DFT results

compound, space group, case, theory, remark, result
CuAl₂ (copper dialuminide), I4/mcm, "unsupported (110) film with a thickness of 3.96 nm, made, 37 atomic layers, both faces Al-terminated and cut 1.35 Å above the next Al layer, 300 K, current along [1-1-1]", RPBE on rescaled r2SCAN geometries, not checked against measurements, ballistic electrical conductance per unit transverse length 41.3 G₀/nm; G_ballistic/A 0.792 ×10¹⁵ S/m²; ballistic conductance per unit area relative to bulk 0.816; conductivity relative to bulk at the same constant relaxation time 0.653
Ru, P63/mmc, "free-standing 1.49 nm thick (0001) film, 7 atomic layers, 300 K, current along [11-20]", PBEsol on rescaled r2SCAN geometries, not checked against measurements, ballistic electrical conductance per unit transverse length 30.9 G₀/nm; G_ballistic/A 1.61 ×10¹⁵ S/m²; ballistic conductance per unit area relative to bulk 1.10; conductivity relative to bulk at the same constant relaxation time 0.918
Cu, Fm-3m, "free-standing 3.93 nm thick (100) film, 22 atomic layers, 300 K, current along [001]", r2SCAN meta-GGA, not checked against measurements, ballistic electrical conductance per unit transverse length 55.3 G₀/nm; G_ballistic/A 1.09 ×10¹⁵ S/m²; ballistic conductance per unit area relative to bulk 0.984; conductivity relative to bulk at the same constant relaxation time 0.961
TiN (titanium nitride), Fm-3m, "unsupported (110) film with a thickness of 1.2 nm, made, 8 atomic layers, 300 K, current along [001]", PBEsol on rescaled r2SCAN geometries, not checked against measurements, ballistic electrical conductance per unit transverse length 15.5 G₀/nm; G_ballistic/A 1.01 ×10¹⁵ S/m²; ballistic conductance per unit area relative to bulk 0.893; conductivity relative to bulk at the same constant relaxation time 0.658
Al₃Sc (scandium trialuminide), Pm-3m, "unsupported (110) film with a thickness of 0.72 nm, made, 5 atomic layers, both faces Al-terminated, with 4.2 N atoms/nm² adsorbed in an ordered layer on the top face, 300 K, current along [001]", PBEsol on rescaled r2SCAN geometries, not checked against measurements, ballistic conductance per unit width at E − EF = -0.2 eV 5.68 G₀/nm; ballistic conductance per unit width at E − EF = -0.1 eV 5.56 G₀/nm; ballistic conductance per unit width at E − EF = +0.1 eV 3.52 G₀/nm; ballistic conductance per unit width at E − EF = +0.2 eV 3.44 G₀/nm
NiSi (nickel monosilicide), Pnma, "unsupported (100) film with a thickness of 0.77 nm, made, 12 atomic layers, both faces Si-terminated and cut 0.87 Å above the next Ni layer, with 5.4 Cl atoms/nm² adsorbed in an ordered layer on the top face, 300 K, current along [001]", RPBE on rescaled r2SCAN geometries, not checked against measurements, ballistic electrical conductance per unit transverse length 3.24 G₀/nm; G_ballistic/A 0.322 ×10¹⁵ S/m²; ballistic conductance per unit area relative to bulk 0.657; conductivity relative to bulk at the same constant relaxation time 0.338; ballistic conductance normalised by that of the bare film for the same transport direction 0.838
NbAs, I41md, "free-standing 1.18 nm thick (001) film, 8 atomic layers, unlike faces with the top one Nb-terminated, with 8.3 H atoms/nm² adsorbed in an ordered layer on the top face, 300 K, current along the less conductive in-plane <100> axis", r2SCAN meta-GGA, "not checked against measurements; magnetic here, unlike the bulk, perhaps spuriously; functionals differ widely on its moments", ballistic electrical conductance per unit transverse length 3.44 G₀/nm; G_ballistic/A 0.226 ×10¹⁵ S/m²; ballistic conductance per unit area relative to bulk 4.49; conductivity relative to bulk at the same constant relaxation time 2.80; G↑/(G↑ + G↓) in the ballistic limit (↑ = majority spin) 46 %; ballistic conductance normalised by that of the bare film for the same transport direction 0.904
Au (gold), Fm-3m, "unsupported (100) film with a thickness of 1.86 nm, made, 9 atomic layers, 300 K, current along [001]", r2SCAN meta-GGA, not checked against measurements, ballistic conductance per unit width at E − EF = -0.2 eV 19.6 G₀/nm; ballistic conductance per unit width at E − EF = -0.1 eV 19.4 G₀/nm; ballistic conductance per unit width at E − EF = +0.1 eV 19.6 G₀/nm; ballistic conductance per unit width at E − EF = +0.2 eV 20.4 G₀/nm
Ta (tantalum), Im-3m, "unsupported (110) film with a thickness of 1.17 nm, made, 5 atomic layers, with 6.5 Cl atoms/nm² adsorbed in an ordered layer on the top face, 300 K, current along [001]", PBEsol + non-self-consistent spin-orbit coupling on rescaled r2SCAN geometries, not checked against measurements, ballistic electrical conductance per unit transverse length 21.6 G₀/nm; G_ballistic/A 1.44 ×10¹⁵ S/m²; ballistic conductance per unit area relative to bulk 0.774; conductivity relative to bulk at the same constant relaxation time 0.641; ballistic conductance normalised by that of the bare film for the same transport direction 0.855
MoSi₂ (molybdenum disilicide), I4/mmm, "unsupported (101) film with a thickness of 1.19 nm, made, 12 atomic layers, both faces Si-terminated and cut 0.99 Å above the next Mo layer, 300 K, current along [1-1-1]", PBEsol on rescaled r2SCAN geometries, not checked against measurements, ballistic electrical conductance per unit transverse length 6.33 G₀/nm; G_ballistic/A 0.415 ×10¹⁵ S/m²; ballistic conductance per unit area relative to bulk 2.67; conductivity relative to bulk at the same constant relaxation time 1.44
Mo (molybdenum), Im-3m, "unsupported (110) film with a thickness of 1.34 nm, made, 6 atomic layers, 300 K, current along [001]", PBEsol + non-self-consistent spin-orbit coupling on rescaled r2SCAN geometries, not checked against measurements, ballistic electrical conductance per unit transverse length 24.3 G₀/nm; G_ballistic/A 1.42 ×10¹⁵ S/m²; ballistic conductance per unit area relative to bulk 1.09; conductivity relative to bulk at the same constant relaxation time 0.928
NbP, I41md, "free-standing 1.09 nm thick (112) film, 10 atomic layers, unlike faces with the top one Nb-terminated, 300 K, current along [11-1]", RPBE on rescaled r2SCAN geometries, not checked against measurements; functionals differ widely on its moments, ballistic conductance per unit width at E − EF = -0.2 eV 3.18 G₀/nm; ballistic conductance per unit width at E − EF = -0.1 eV 2.91 G₀/nm; ballistic conductance per unit width at E − EF = +0.1 eV 2.82 G₀/nm; ballistic conductance per unit width at E − EF = +0.2 eV 3.70 G₀/nm
CoSi₂ (cobalt disilicide), Fm-3m, "unsupported (111) film with a thickness of 3.07 nm, made, 30 atomic layers, both faces Si-terminated and cut 0.77 Å above the next Co layer, 300 K, current along [1-21]", RPBE on rescaled r2SCAN geometries, not checked against measurements, ballistic conductance per unit width at E − EF = -0.2 eV 31.0 G₀/nm; ballistic conductance per unit width at E − EF = -0.1 eV 30.3 G₀/nm; ballistic conductance per unit width at E − EF = +0.1 eV 28.2 G₀/nm; ballistic conductance per unit width at E − EF = +0.2 eV 26.0 G₀/nm
RhSi (rhodium silicide), P2₁3, "unsupported (111) film with a thickness of 0.54 nm, made, 8 atomic layers, unlike faces with the top one Rh-terminated and cut 0.81 Å above the next Si layer, 300 K, current along [10-1]", PBEsol + non-self-consistent spin-orbit coupling on rescaled r2SCAN geometries, not checked against measurements, ballistic conductance per unit width at E − EF = -0.2 eV 1.86 G₀/nm; ballistic conductance per unit width at E − EF = -0.1 eV 2.39 G₀/nm; ballistic conductance per unit width at E − EF = +0.1 eV 2.24 G₀/nm; ballistic conductance per unit width at E − EF = +0.2 eV 1.85 G₀/nm
Ag, Fm-3m, "free-standing 4.98 nm thick (111) film, 21 atomic layers, 300 K, current along [1-21]", r2SCAN meta-GGA, not checked against measurements, ballistic electrical conductance per unit transverse length 53.9 G₀/nm; G_ballistic/A 0.840 ×10¹⁵ S/m²; ballistic conductance per unit area relative to bulk 0.968; conductivity relative to bulk at the same constant relaxation time 0.945
Al, Fm-3m, "free-standing 1.15 nm thick (111) film, 5 atomic layers, with 7.3 F atoms/nm² adsorbed in an ordered layer on the top face, 300 K, current along [10-1]", r2SCAN meta-GGA, not checked against measurements, ballistic conductance per unit width at E − EF = -0.2 eV 13.5 G₀/nm; ballistic conductance per unit width at E − EF = -0.1 eV 14.4 G₀/nm; ballistic conductance per unit width at E − EF = +0.1 eV 15.9 G₀/nm; ballistic conductance per unit width at E − EF = +0.2 eV 16.0 G₀/nm